According to LAK, HfFe4Cu (space group F-43m) has an electronic DOS in a window of about ±0.2 eV centered on the Fermi energy of 0.419 states/eV per atom, a spin polarisation in the vicinity of the Fermi level of -19.06 % and a largest single-site spin moment (m_max) of 2.613 Bohr magnetons. According to r²SCAN, HfAlIr2 (space group Fm-3m) has an electronic DOS in a window of about ±0.2 eV centered on the Fermi energy of 0.868 states/eV per atom and an average vF of 3.374 10⁵ m/s. At the PBEsol level, TaCo4Cu (space group F-43m) (+3% (001) biaxial strain) shows an electronic DOS in a window of about ±0.2 eV centered on the Fermi energy of 1.359 states/eV per atom, a spin polarisation in the vicinity of the Fermi level of -54.41 %, a largest single-site spin moment (m_max) of 0.805 Bohr magnetons, a magnetocrystalline anisotropy energy (positive for an easy axis) of 0.057 meV/atom, a MAE density (easy axis if positive) of 0.775 MJ/m³ and a mL (most magnetic element) of 0.065 Bohr magnetons. According to r²SCAN, Au3Cu4Si (space group P4/mmm) (at 9 GPa) has an electronic DOS in a window of about ±0.2 eV centered on the Fermi energy of 0.275 states/eV per atom. According to LDA, NaGaTe2 (space group R-3m) (keeping the NaScTe2 lattice) (remark: doubtful) has an electronic DOS in a window of about ±0.2 eV centered on the Fermi energy of 0.378 states/eV per atom. According to MS-PBEl, AuInSn (space group R3m) has an electronic DOS in a window of about ±0.2 eV centered on the Fermi energy of 0.428 states/eV per atom. At the LDA level, FeRh2Ge (space group Fm-3m) shows an electronic DOS in a window of about ±0.2 eV centered on the Fermi energy of 1.382 states/eV per atom, an average vF of 1.750 10⁵ m/s, a spin polarisation in the vicinity of the Fermi level of -79.54 % and a largest single-site spin moment (m_max) of 2.766 Bohr magnetons. At the HSE06 level, Cd3Y3AgCuZn (space group P-6) shows an electronic DOS in a window of about ±0.2 eV centered on the Fermi energy of 0.512 states/eV per atom. According to TASK, HgPb2SnS4 (space group Cmmm) has an electronic DOS in a window of about ±0.2 eV centered on the Fermi energy of 0.121 states/eV per atom. According to rVV10, V2ReS6 (space group Cm) (uniaxial [010] strain of -1.5%) has an electronic DOS in a window of about ±0.2 eV centered on the Fermi energy of 0.467 states/eV per atom, an energy relative to the unstrained structure of 2.321 meV/atom and an axial stress under uniaxial loading (tensile positive) of -2.795 GPa. According to r²SCAN, Pd5AuBi4 (space group Immm) has an electronic DOS in a window of about ±0.2 eV centered on the Fermi energy of 0.475 states/eV per atom. At the vdW-DF level, Au2Pb3 (space group P63/mmc) shows an electronic DOS in a window of about ±0.2 eV centered on the Fermi energy of 0.542 states/eV per atom.